Computed values

compound, space group, case, method, remark, theoretical VBM–CBM gap [eV]
tetragonal Cu-Ni-In-Sn compound Cu8Ni4InSn3, No. 107, -, DFT-HSE06, doubtful: it relaxed to a cell whose proportions differ from the given one's by over 8%, 0.00
tetragonal Mn-Ga compound Mn2Ga5, No. 127, -, DFT-HSE06, -, 0.00
monoclinic HfZr2S3Se3, No. 8, -, rev-vdW-DF2, -, 0.48
hexagonal gallium boride GaB2, No. 191, -, DFT-HSE06, -, 0.00
Y3ZnGa3Ge2, P-62m, "(10-10) surface, 18.3 Å film", r2SCAN+SOC, -, 0.00
(10-10) rhombohedral Y-Ru-Co-Ga compound YRuCo2Ga4 surface, No. 166, film 4.7 angstroms in thickness, DFT-PBEsol, -, 0.00
monoclinic platinum vanadium telluride PtV2Te6, No. 12, "nanosheet, 2-layer", r2SCAN+D3(BJ), -, 0.00
(101) tetragonal Nb-Mo-Ga compound Nb2MoGa2 surface, No. 127, film 9.3 angstroms in thickness, HISS, -, 0.00
cubic Zr-Ag-Pd-Sn compound ZrAgPdSn, No. 216, -, optB88-vdW, -, 0.00
(11-20) rhombohedral ordered Ba2Si0.5Ge0.5 surface, No. 166, film 11.1 angstroms in thickness, DFT-HSE06, -, 0.32
UFeAs2, P4/nmm, "(100) surface, 3.9 Å film", DFT-PBEsol, doubtful, 0.00
Sc2PdAg, P4/mmm, "(110) surface, 7.0 Å film", DFT-r2SCAN, -, 0.00
(100) monoclinic Rh-Pt compound Rh3Pt7 surface, No. 12, film 13.7 angstroms in thickness, DFT-PBEsol, -, 0.00
monoclinic titanium iridium oxide Ti2IrO5, No. 12, -, DFT-HSE06, -, 0.00
Hf4RuRh3, I4/mmm, -, HISS, -, 0.00
rhombohedral VTe2H, No. 160, -, DFT (LDA), -, 0.58